Calculated properties

formula	case	functional	remark	ΔE_rem (minimum over sites found, any ligands supplied by the surface) [eV]
SrO-terminated tetragonal SrTiO3(001), initially bare, with 0.8 O per nm² each replaced by 2 F	removal of one surface atom as SrF2(g), periodic surface cell, 1.21 nm² in area	HSE06//r²SCAN+rVV10	not checked against measurements; an upper bound	4.91
initially bare GaAs(110), after adsorbing 13.3 O per nm²	removal of one surface atom as Ga(g), 1.35 nm² cell	rev-vdW-DF2//r²SCAN+rVV10	not checked against measurements; a rebuilt layer, which a real surface needn't reach; an upper bound	5.29
rearranged NH2/NH-terminated amorphous Si3N4 after adsorption of 6.9 HF/nm²	removal of one surface atom as SiF4(g), periodic surface cell, 1.16 nm² in area	rev-vdW-DF2//r²SCAN+rVV10	not checked against measurements; a rebuilt layer, which a real surface needn't reach; an upper bound; one patch of a glass that a learned potential made; the starting surface has a lower form	4.79
fluorinated hexagonal La2O3(0001) model with F, restructured, at a HF coverage of 1.7 per nm²	removal of one surface atom as H2O(g), periodic surface cell, 1.20 nm² in area	HSE06//r²SCAN+rVV10	not checked against measurements; a rebuilt layer, which a real surface needn't reach; an upper bound	1.28
diamond(100)-(2×1), with one H on each dimer atom, after replacing 15.8 H per nm² by F	removal of one surface atom as CF(g), 1.01 nm² cell	HSE06//r²SCAN+rVV10	not checked against measurements; an upper bound	8.81
Ge(100)-p(2×2) + 12.5 I/nm², adsorbed on the bare buckled-dimer surface	removal of one surface atom as GeI4(g), periodic surface cell, 1.28 nm² in area	RPBE//r²SCAN+rVV10	not checked against measurements; a lower structure may exist; a rebuilt layer, which a real surface needn't reach; an upper bound	-0.35
Ru(0001) slab, initially bare, with I surface coverage of 7.9 atoms per square nanometre	removal of one surface atom as RuI4(g), periodic surface cell, 0.76 nm² in area	r²SCAN+rVV10	not checked against measurements; an upper bound	7.11
Al(100) slab, initially bare, with Br surface coverage of 12.6 atoms per square nanometre	removal of one surface atom as AlBr(g), periodic surface cell, 1.27 nm² in area	rev-vdW-DF2//r²SCAN+rVV10	not checked against measurements; a rebuilt layer, which a real surface needn't reach; an upper bound	1.29
initially bare monoclinic WO3(001), after adsorbing 2.8 HBr per nm²	removal of one surface atom as H2O(g), 1.08 nm² cell	RPBE//r²SCAN+rVV10	not checked against measurements; an upper bound	0.40
GaN(0001) with every outermost Ga singly capped (OH:H2O = 3:1), after adsorptive uptake of 3.8 HF nm⁻²	removal of one surface atom as GaF3(g), periodic surface cell, 1.05 nm² in area	rev-vdW-DF2//r²SCAN+rVV10	not checked against measurements; a rebuilt layer, which a real surface needn't reach; an upper bound; the polar slab has an unscreened field; the starting surface has a lower form	3.41
4H-SiC(000-1), with one H on each top C atom, after replacing 9.2 H per nm² by I	removal of one surface atom as SiI4(g), 0.98 nm² cell	r²SCAN+rVV10	not checked against measurements; an upper bound; on the hexagonally stacked one of this polytype's two terraces; this coverage is unstable against its neighbours, or a lower structure was missed	-2.88
Au(111) slab, initially bare, with Cl surface coverage of 10.3 atoms per square nanometre	removal of one surface atom as AuCl(g), periodic surface cell, 0.87 nm² in area	rev-vdW-DF2//r²SCAN+rVV10	not checked against measurements; a rebuilt layer, which a real surface needn't reach; an upper bound	2.58
ZrN(100) + 4.8 Cl/nm² (adsorbed on the bare surface)	removal of one surface atom as ZrCl(g), periodic surface cell, 0.84 nm² in area	RPBE//r²SCAN+rVV10	not checked against measurements; an upper bound	7.02
fluorinated (111) facet of bixbyite-structured Y2O3 carrying 3.1 bridging fluorine atoms per square nanometer, after taking up 1.0 HF per square nanometer	removal of one surface atom as H2O(g), periodic surface cell, 1.94 nm² in area	RPBE//r²SCAN+rVV10	not checked against measurements; an upper bound	3.56
pristine p(2×2)-reconstructed Si0.5Ge0.5(100) slab with tilted dimers after Cl adsorption at 6.5 per nm²	removal of one surface atom as GeCl(g), periodic surface cell, 1.23 nm² in area	HSE06//r²SCAN+rVV10	not checked against measurements; an upper bound; one random arrangement of the alloy	4.82
(2×1) Si(100) with Br on every dimer atom, one each, after 3.4 nm⁻² of the Br is displaced by F	removal of one surface atom as SiF2(g), periodic surface cell, 1.18 nm² in area	r²SCAN+rVV10	not checked against measurements; an upper bound	4.96
Ag(111) slab, initially bare, with H surface coverage of 20.8 atoms per square nanometre	removal of one surface atom as AgH(g), periodic surface cell, 0.86 nm² in area	RPBE//r²SCAN+rVV10	not checked against measurements; a rebuilt layer, which a real surface needn't reach; an upper bound	1.73
α-Al2O3(1-102) following HF adsorption on the bare surface to θ = 4.1 nm⁻²	removal of one surface atom as H2O(g), periodic surface cell, 1.22 nm² in area	HSE06//r²SCAN+rVV10	not checked against measurements; an upper bound	2.28
originally bare rutile-type GeO2(110) slab with 2.8 O nm⁻² removed and 2 F added in place of each	removal of one surface atom as GeF4(g), periodic surface cell, 1.07 nm² in area	rev-vdW-DF2//r²SCAN+rVV10	not checked against measurements; an upper bound; sensitive to the slab's thickness	3.48
monolayer MoS2 + 5.7 F/nm² adsorbed	removal of one surface atom as S2F(g), periodic surface cell, 1.40 nm² in area	r²SCAN+rVV10	not checked against measurements; a rebuilt layer, which a real surface needn't reach; an upper bound; its electronic state is in doubt	0.08
originally bare cubic-phase TaN(100) in which 5.2 N per nm² were replaced by 3 F apiece	removal of one surface atom as Ta(g), periodic surface cell, 0.77 nm² in area	rev-vdW-DF2//r²SCAN+rVV10	not checked against measurements; a rebuilt layer, which a real surface needn't reach; an upper bound; r2SCAN+rVV10's magnetism here may be an artefact; the slab may be too thin; the starting surface has a lower form	8.92
m-HfO2(-111), initially bare, θ(HBr) = 10.7 nm⁻²	removal of one surface atom as H2O(g), periodic surface cell, 1.31 nm² in area	rev-vdW-DF2//r²SCAN+rVV10	not checked against measurements; a rebuilt layer, which a real surface needn't reach; an upper bound	1.03
initially clean NbN(100) with 2.6 nm⁻² N exchanged for O	removal of one surface atom as NO(g), periodic surface cell, 0.78 nm² in area	RPBE//r²SCAN+rVV10	not checked against measurements; a rebuilt layer, which a real surface needn't reach; an upper bound	6.33
Ir(100) slab, initially bare, with N surface coverage of 6.8 atoms per square nanometre	removal of one surface atom as Ir(g), periodic surface cell, 1.18 nm² in area	rev-vdW-DF2//r²SCAN+rVV10	not checked against measurements; an upper bound	8.29